DFT results

## monoclinic NbW₃Se₆Te₂ (space group Pm), neutral W vacancy (V_W) (site 3 of 3), 24-atom cell, from the pure elements
SevenNet-0 (machine-learned potential) results
remark: doubtful: it includes the strain energy of another functional's geometry
formation energy: 2.27 eV

## Mg4MnSTe4 (space group I-4), (100) surface, 9.8 Å film
DFT (PBEsol) results
ionization energy: 5.12 eV

## rhombohedral Ta₃Mo₄(0001) slab (space group R-3m), 6.5 Å film
SCAN+rVV10 results
density of states within about 0.2 eV of the Fermi level: 1.310 states/eV per atom

## tetragonal SrMg₄Ag₂ (space group P4₂/mnm)
r2SCAN meta-GGA results
volume: 23.7 Å³/atom

## V5MoMn4 (space group P4/mmm)
OFR2 results
remark: doubtful: it includes the strain energy of another functional's geometry
formation energy: -0.25 eV/atom

## tetragonal ordered Ga₀.₂Al₀.₈N(100) slab (space group I-4), 13.9 Å film
DFT (PBEsol) results
electron affinity: 4.96 eV

## monoclinic Mn₂VS₄ (space group C2/m)
r2SCAN meta-GGA results
formation energy: -1.07 eV/atom

## FeGa3 (space group P42/mnm), Co substituting for Fe, 1 in 8
DFT (PBEsol) results
substitution energy: -0.03 eV

## hexagonal TiNbSi(10-10) slab (space group P-62m), 5.9 Å film
DFT (PBEsol) results
density of states within about 0.2 eV of the Fermi level: 1.194 states/eV per atom

## RhNi4Cu4 (space group I4/mmm), (110) surface, 10.7 Å film
r2SCAN meta-GGA results
calculated band gap: 0.00 eV

## tetragonal SrRhZn(100) slab (space group P4/nmm), 9.0 Å film
r2SCAN+rVV10+SOC results
surface energy: 1.05 J/m2

## trigonal Ti₂MoC₂Si (space group P3m1)
HSE12s results
density of states within about 0.4 eV of the Fermi level: 0.316 states/eV per atom

## Y4Zn3Sn (space group R-3m), (10-10) surface, 5.8 Å film
DFT (PBEsol) results
density of states within about 0.2 eV of the Fermi level: 1.036 states/eV per atom

## tetragonal MnPd₄(110) slab (space group I4/m), 12.9 Å film
N12 results
remark: not the ground state
density of states within about 0.2 eV of the Fermi level: 1.169 states/eV per atom
spin polarisation near the Fermi level: 13.73 %
largest spin moment on one atom: 3.900 μB

## rhenium ditelluride, isolated sheet
r2SCAN meta-GGA results
ionization energy: 4.80 eV

## triclinic Mo₃VS₃Te₅ (space group P1), Ta dopant on a Mo site (Ta_Mo) (site 1 of 3), 1 in 6
r2SCAN+SOC results
density of states within about 0.4 eV of the Fermi level: 0.446 states/eV per atom